GW (G0W0 from r²SCAN) run on C10H8BrN3O2 (No. 11) finished: theoretical energy gap = 4.89 eV
PBEsol run on Zn2HfPbO6 (No. 146) finished: cell volume per atom = 11.8 Å3/atom
PBEsol run on BaFe2Sb4O14 (No. 15) finished: formation energy from the elements = -1.30 eV/atom
MACE-MPA-0 (machine-learned potential) run on ScSnO (P4/nmm) finished: lowest zone-center optical phonon frequency (negative if imaginary) = 39.34 cm^-1
HSE06+D3(BJ) run on C6F6 (P21/c) finished: electron effective mass m* = 0.65 m0
MACE-MPA-0 (machine-learned potential) run on Fe2Pt3Co2 (C2/m) finished: cell volume per atom = 13.5 Å3/atom
r²SCAN run on Cs2ScI5 (No. 123) finished: cell volume per atom = 50.9 Å3/atom
PET-OMAD-S (machine-learned potential) run on HfPd4Sn3 (No. 166) finished: formation energy from the elements = -0.56 eV/atom